When AlIn3Sb4 under +1.6% strain is calculated with VASP (HSE06, coarse mesh), the spontaneous radiative recombination coefficient B is 1.17 10⁻¹⁰ cm³/s, the log10(direct Auger coefficient Cn) is -28.42 cm⁶/s and the lowest indirect valley (X or L) energy above the direct valley is 0.416 eV. When Ga4As3Sb is calculated with golden rule on k·p from HSE with spin-orbit coupling, exact exchange interpolated by composition, the spontaneous radiative recombination coefficient B is 0.652 10⁻¹⁰ cm³/s. We ran VASP (HSE06, coarse mesh) on GaSb under +1.5% strain and found that its spontaneous radiative recombination coefficient B is 2.01 10⁻¹⁰ cm³/s, its log10(direct Auger coefficient Cn) is -28.44 cm⁶/s and its lowest indirect valley (X or L) energy above the direct valley is 0.269 eV.